DFT results

Q: What does HSE give for the (112) facet of tetragonal Ba<sub>3</sub>InSe<sub>4</sub>Cl in I4/mcm (outermost layer a half layer of In<sub>2</sub>Cl<sub>2</sub>, subsurface Se, from the bulk band edges)?
A: The ionisation energy is 6.0 eV.

Task: estimate the r²SCAN result for a random substitutional alloy of Hf<sub>0.25</sub>Ta<sub>0.75</sub>Al<sub>3</sub> in I4/mmm.
Answer: ΔE<sub>mix</sub> 3.6 meV atom⁻¹, regular solution parameter Ω 0.077 eV per shared site, theoretical density 6.79 g cm⁻³ and V/V<sub>Vegard</sub> − 1 -0.1 %

Task: estimate the r²SCAN result for tetragonal ZnNi<sub>2</sub>O<sub>4</sub> in I4<sub>1</sub>/a.
Answer: formation energy -1.3 eV atom⁻¹

Task: estimate the r²SCAN result for the (101) facet of tetragonal BaPdGe<sub>3</sub> in I4mm (outermost layer a half layer of Ba, subsurface Ge and Pd and, on the other side, outermost layer a half layer of Ba, subsurface Ge and Ge).
Answer: averaged surface energy E<sub>surf</sub> 0.85 J/m^2 and mean surface stress (f<sub>xx</sub> + f<sub>yy</sub>)/2 (tension positive) 1.5 N/m

Q: What does r²SCAN give for In hopping between interstitial positions in zinc-blende BN (q = +3) (remark: In r2SCAN a form with the displaced host atom further from the guest, or the host further rearranged, lies up to 0.3 eV below the lowest compact form)?
A: The migration barrier in all three dimensions is 4.78 eV.

Q: What does r2SCAN with HSE06 band edges give for Sr vacancy in Sr3CaHf4O12 in Pm (site 1b at 0.5 0.5 0.44, in the growth that favours it most)?
A: The charge-state +2 formation energy (E<sub>F</sub> at the VB maximum) is 3.24 eV, the charge-state +1 formation energy (E<sub>F</sub> at the VB maximum) is 3.54 eV, the charge-state -1 formation energy (E<sub>F</sub> at the VB maximum) is 4.89 eV and the charge-state -2 formation energy (E<sub>F</sub> at the VB maximum) is 6.08 eV.

Task: estimate the r2SCAN+rVV10 result for C14H20Co3N22O10 in P-1.
Answer: layer exfoliation energy 16.6 meV/Å², layer exfoliation energy (ΔE<sub>exf</sub>) 24 meV atom⁻¹, ionisation energy of the monolayer 4.95 eV and electron affinity (EA) of a single layer 3.49 eV

Task: estimate the r²SCAN result for an Al–Ag defect pair (Al<sub>Zn</sub>–Ag<sub>Zn</sub>) in zinc-blende ZnS in F-43m.
Answer: E<sub>bind</sub> ((Ag<sub>Zn</sub>–Al<sub>Zn</sub>)<sup>+1</sup> formed from Ag<sub>Zn</sub><sup>0</sup> + Al<sub>Zn</sub><sup>+1</sup>, positive if bound) 0.16 eV and E<sub>bind</sub> ((Ag<sub>Zn</sub>–Al<sub>Zn</sub>)<sup>0</sup> formed from Ag<sub>Zn</sub><sup>-1</sup> + Al<sub>Zn</sub><sup>+1</sup>, positive if bound) 0.49 eV

Task: estimate the r2SCAN with HSE06 band edges result for Fe vacancy in FeSe2 in Pa-3 (remark: further charges may be stable).
Answer: (+4/+3) charge transition level above the VBM 0.80 eV, (+4/+3) charge transition level below the CBM 0.79 eV, (+3/+2) charge transition level above the VBM 1.05 eV, (+3/+2) charge transition level below the CBM 0.54 eV, (+2/+1) charge transition level above the VBM 1.17 eV and (+2/+1) charge transition level below the CBM 0.41 eV

Task: estimate the r2SCAN+rVV10 with HSE06 band edges result for the Se vacancy in orthorhombic TlLaGeSe<sub>4</sub> in Pbca (Wyckoff 8c, x = 0.09, y = 0.66, z = 0.7, in the chemical potential limit that most favors the defect) (remark: further charges may be stable).
Answer: charge-state +2 formation energy (E<sub>F</sub> at the VB maximum) 0.07 eV, charge-state +1 formation energy (E<sub>F</sub> at the VB maximum) 0.60 eV and charge-state 0 formation energy (E<sub>F</sub> at the VB maximum) 0.93 eV

Task: estimate the DD-RSH-CAM result for a H interstitial defect in δ′-SrSiO<sub>3</sub> in P2<sub>1</sub>/c.
Answer: (+1/-1) charge transition level above the VBM 6.05 eV and (+1/-1) charge transition level below the CBM 2.71 eV

Q: What does r2SCAN+rVV10 give for the neutral Hf vacancy in monoclinic HfSe<sub>3</sub> in P2<sub>1</sub>/m (hafnium-rich environment) (remark: ends as Se on Hf's site beside a vacancy of Se)?
A: The defect formation enthalpy ΔH<sub>f</sub> is 6.2 eV.

Task: estimate the HSE result for the (131) facet of monoclinic Sr<sub>6</sub>Se<sub>5</sub>S in C2/m (outermost layer Sr<sub>6</sub>Se<sub>5</sub>S, subsurface Sr<sub>6</sub>Se<sub>5</sub>S, from the bulk band edges).
Answer: E<sub>vac</sub> − E<sub>CBM</sub> 2.0 eV

Q: What does r²SCAN give for the (11-20) facet of hexagonal Na<sub>2</sub>Nb<sub>2</sub>(P<sub>2</sub>O<sub>7</sub>)<sub>3</sub> in P6<sub>3</sub>/m (outermost layer 4 O, subsurface 2 O (out of P<sub>2</sub>O<sub>2</sub>), a half layer of O, 2 P (out of P<sub>2</sub>O<sub>2</sub>) and P<sub>4</sub>O)?
A: The height of occupied surface states above the valence-band maximum (VBM) is 2.18 eV and the mean tensile surface stress (τ<sub>11</sub> + τ<sub>22</sub>)/2 is 0.1 N/m.

Task: estimate the r²SCAN result for a hole trapped by its own lattice distortion in trigonal Cu<sub>2</sub>ScGaO<sub>4</sub> in P-3m1.
Answer: polaron self-trapping energy 0.12 eV

Task: estimate the HSE result for the (100) surface of Ca2WO5 in C2 (ending in O over Ca, from the bulk band edges).
Answer: E<sub>vac</sub> − E<sub>CBM</sub> 1.4 eV